monoclinic ZrO₂ (P2₁/c, No. 14), Cl–La complex (Cl(O)–La(Zr)), charge +1, spin 1/2, on the O site with 3 Zr at a mean 2.09 Å, about C1 symmetry, nucleus: O with 3 Zr at 2.22 to 2.32 Å and 1 Cl at 2.35 Å, with the most spin / DD-PBE0 on HSE06 geometries (remark: this charge is never the stable one) / isotropic ¹⁷O HFCC -46.4 MHz / anisotropic ¹⁷O hyperfine coupling constant b (A∥ = a + 2b) -115 MHz / eQV_zz/h at the ¹⁷O nucleus -12.4 MHz / N↑ − N↓ in the atom's Voronoi cell 0.742 electrons
α-Al₂O₃ (R3̄c, No. 167), La–Y complex (La(Al)–Y(Al)), charge +2, spin 1, about C1 symmetry, nucleus: O with 3 Al at 1.87 to 2.01 Å and 1 O at 2.11 Å, with the most spin / DD-PBE0 on HSE06 geometries / isotropic ¹⁷O HFCC -32.1 MHz / anisotropic ¹⁷O hyperfine coupling constant b (A∥ = a + 2b) -50.2 MHz / eQV_zz/h at the ¹⁷O nucleus -10.4 MHz / N↑ − N↓ in the atom's Voronoi cell 0.615 electrons
tetragonal SrTiO₃ (I4/mcm, No. 140), Ti-site Cr, charge 0, spin 1, about C1 symmetry, nucleus: O with 1 Ti at 1.89 Å, 1 Cr at 1.97 Å and 2 Sr at 2.69 to 2.70 Å, 1.97 Å from the atom with the most spin / DD-PBE0 on HSE06 geometries (remark: some of the distortion may be the host's own) / isotropic ¹⁷O HFCC 1.71 MHz / anisotropic ¹⁷O hyperfine coupling constant b (A∥ = a + 2b) 1.57 MHz / eQV_zz/h at the ¹⁷O nucleus -2.63 MHz / N↑ − N↓ in the atom's Voronoi cell 0.027 electrons
α-quartz SiO₂, Hf–S complex (Hf(Si)–S(O)), charge +1, spin 1/2, about C1 symmetry, nucleus: O with 2 Si at 1.62 Å, 3.25 Å from the atom with the most spin / HSE06 / isotropic ¹⁷O HFCC -7.26 MHz / anisotropic ¹⁷O hyperfine coupling constant b (A∥ = a + 2b) -2.09 MHz / eQV_zz/h at the ¹⁷O nucleus -5.38 MHz / η 0.24 / N↑ − N↓ in the atom's Voronoi cell 0.016 electrons / net s-electron spin within the atom's projector augmented-wave sphere 0.001 electrons
monoclinic HfO2 (P21/c), Sc on Hf's site next to W on Hf's site, charge 0, spin 1/2, about C1 symmetry, nucleus: O with 1 W at 1.92 Å and 2 Hf at 2.15 to 2.18 Å, 1.92 Å from the atom with the most spin / HSE06 / isotropic ¹⁷O HFCC 3.53 MHz / anisotropic ¹⁷O hyperfine coupling constant b (A∥ = a + 2b) -5.76 MHz / N↑ − N↓ in the atom's Voronoi cell 0.030 electrons / atomic p spin population ρ_p (PAW sphere) 0.002 electrons
hexagonal La2O3 (P-3m1), interstitial O next to interstitial O, charge -1, spin 1/2, about C1 symmetry, nucleus: O with 1 O at 1.44 Å and 4 La at 2.47 to 3.11 Å, part of the defect, 4.31 Å from the atom with the most spin / DD-PBE0 on HSE06 geometries (remark: this charge is never the stable one) / isotropic ¹⁷O HFCC -0.25 MHz / anisotropic ¹⁷O hyperfine coupling constant b (A∥ = a + 2b) 0.18 MHz / eQV_zz/h at the ¹⁷O nucleus -17.8 MHz / N↑ − N↓ in the atom's Voronoi cell 0.001 electrons
HfSiO4 (I41/amd), N on O's site next to Y on Hf's site, charge 0, spin 1, about Cs symmetry, nucleus: O with 1 Si at 1.60 Å and 2 Hf at 2.12 to 2.27 Å, 2.7 Å from the atom with the most spin, mean of 2 alike / PBEsol on HSE06 geometries / isotropic ¹⁷O HFCC -1.00 MHz / anisotropic ¹⁷O hyperfine coupling constant b (A∥ = a + 2b) -3.84 MHz / N↑ − N↓ in the atom's Voronoi cell 0.046 electrons
anatase (TiO₂), N–N complex (N(O)–N(O)), charge -1, spin 1/2, about C1 symmetry, nucleus: O with 3 Ti at 1.92 to 2.00 Å, 2.53 Å from the atom with the most spin / DD-PBE0 on HSE06 geometries (remark: this charge is never the stable one) / isotropic ¹⁷O HFCC -1.40 MHz / anisotropic ¹⁷O hyperfine coupling constant b (A∥ = a + 2b) -2.35 MHz / eQV_zz/h at the ¹⁷O nucleus -1.08 MHz / N↑ − N↓ in the atom's Voronoi cell 0.015 electrons
cubic Y₂O₃, Si–vacancy complex (Si(Y)–V(Y)), charge -1, spin 1/2, on the Y site with 6 O at a mean 2.28 Å and the Y site with 6 O at a mean 2.28 Å, about C1 symmetry, nucleus: O with 1 Si at 1.68 Å and 3 Y at 2.53 to 2.87 Å, 2.72 Å from the atom with the most spin / PBEsol on HSE06 geometries (remark: this charge is never the stable one) / isotropic ¹⁷O HFCC -9.41 MHz / anisotropic ¹⁷O hyperfine coupling constant b (A∥ = a + 2b) -16.4 MHz / eQV_zz/h at the ¹⁷O nucleus -3.33 MHz / N↑ − N↓ in the atom's Voronoi cell 0.103 electrons
alpha-quartz GeO2 (P3121), F on O's site next to Hf on Ge's site, charge 0, spin 1/2, about C1 symmetry, nucleus: O with 2 Ge at 1.74 to 1.77 Å, 1.77 Å from the atom with the most spin, the lower in isotropic coupling's size of 2 such / HSE06 (remark: this charge is never the stable one) / isotropic ¹⁷O HFCC -61.9 MHz / anisotropic ¹⁷O hyperfine coupling constant b (A∥ = a + 2b) -10.7 MHz / eQV_zz/h at the ¹⁷O nucleus -7.77 MHz / η 0.43 / N↑ − N↓ in the atom's Voronoi cell 0.064 electrons / net s-electron spin within the atom's projector augmented-wave sphere 0.007 electrons
HfZrO4 (Pc), Sr on Hf's site next to Ti on Hf's site, polar orthorhombic phase, Hf and Zr in alternate (001) planes, charge -1, spin 1/2, about C1 symmetry, nucleus: O with 1 O at 2.07 Å, 2 Zr at 2.15 to 2.40 Å and 2 Hf at 2.16 to 2.27 Å, 2.07 Å from the atom with the most spin / PBEsol on HSE06 geometries (remark: this charge is never the stable one) / isotropic ¹⁷O HFCC -55.8 MHz / anisotropic ¹⁷O hyperfine coupling constant b (A∥ = a + 2b) -56.1 MHz / eQV_zz/h at the ¹⁷O nucleus -5.21 MHz / N↑ − N↓ in the atom's Voronoi cell 0.352 electrons
MgO, Ga–N complex (Ga(Mg)–N(O)), charge +1, spin 1/2, about C2v symmetry, nucleus: O with 6 Mg at 2.08 to 2.12 Å, 3.01 Å from the atom with the most spin, mean of 2 alike / HSE06 / isotropic ¹⁷O HFCC 1.44 MHz / anisotropic ¹⁷O hyperfine coupling constant b (A∥ = a + 2b) -0.12 MHz / eQV_zz/h at the ¹⁷O nucleus 0.35 MHz / η 0.16 / N↑ − N↓ in the atom's Voronoi cell -0.002 electrons / atomic p spin population ρ_p (PAW sphere) -0.001 electrons
β-Ga2O3 (C2/m), Ca on Ga's site next to a vacancy of O, charge 0, spin 1/2, on the O site with 3 Ga at a mean 1.91 Å and the Ga site with 6 O at a mean 2.00 Å, about C1 symmetry, nucleus: O with 3 Ga at 1.85 to 1.97 Å, 3.28 Å from the atom with the most spin / HSE06 (remark: this charge is never the stable one) / isotropic ¹⁷O HFCC -13.9 MHz / anisotropic ¹⁷O hyperfine coupling constant b (A∥ = a + 2b) -2.03 MHz / eQV_zz/h at the ¹⁷O nucleus 4.79 MHz / η 0.49 / N↑ − N↓ in the atom's Voronoi cell 0.024 electrons / net s-electron spin within the atom's projector augmented-wave sphere 0.002 electrons
wurtzite GaN (P63mc), O on N's site next to a vacancy of N, charge +1, spin 1/2, about Cs symmetry, nucleus: O with 4 Ga at 1.97 to 2.10 Å, part of the defect, 2.1 Å from the atom with the most spin / PBEsol on HSE06 geometries / isotropic ¹⁷O HFCC -111 MHz / anisotropic ¹⁷O hyperfine coupling constant b (A∥ = a + 2b) -7.87 MHz / eQV_zz/h at the ¹⁷O nucleus 1.14 MHz / N↑ − N↓ in the atom's Voronoi cell 0.071 electrons